Q: What does r²SCAN+rVV10 give for the reaction Si-N + HF → Si-F + H-N of one molecule with one Si-N bond in silicon-rich hydrogenated amorphous silicon nitride (SiN:H) with 13% H (modelled as Si52N56H16) (at one 1.78 Å bond picked for a low transition state, with the attacked Si bonded to 3 N and 1 Si, and the leaving N to 3 Si at angles of 103° and 113° to the bond, with the molecule beside it, before it reacts) (remark: the glass is a bond-switching model)?
A: The Bader charge of the attacked Si is 2.68 e, the Bader charge of the leaving N is -2.29 e, the Bader charge of the molecule's F is -0.80 e and the Bader charge of the transferred H is 0.72 e.

Task: estimate the r²SCAN-D4/SMD//B3LYP-D4 result for Ge-H bond oxidation by H2O2 in water (SiGe cluster model GeH(SiH3)2-H) (one-step oxidation, [etchant] = 1 M, 3 extra explicit H2O) (remark: this method missed its lab check; the change with temperature is unreliable; B3LYP-D4 and ωB97M-V disagree, so the saddle may be misplaced; ωB97M-V's barriers for Ge and SiGe are far above those from measured etch rates).
Answer: log10 of the Eyring rate per bond in s⁻¹ (80 °C, 1 mol/L of etchant) -1.5

Q: What does r²SCAN+rVV10//rev-vdW-DF2 give for CH3NCH2 adsorbed on Ni-terminated δ-Ni2Si(100) (axes b < a < c) (remark: the same calculation in rev-vdW-DF2 missed its lab check on binding energies)?
A: The harmonic free energy of adsorption at 10 Pa (200 °C) is -0.40 eV, the harmonic free energy of adsorption at 10 Pa (300 °C) is -0.16 eV and the harmonic free energy of adsorption at 10 Pa (400 °C) is 0.08 eV.

Task: estimate the LAK on r²SCAN geometries result for a Ga atom (bonded to 4 O at 1.86 to 1.90 Å) in amorphous InGaZnO4 (defect-free, quenched sample 5) (remark: such values missed their lab check; a learned potential made the glass).
Answer: quadrupole coupling C_Q of ⁷¹Ga -11.7 MHz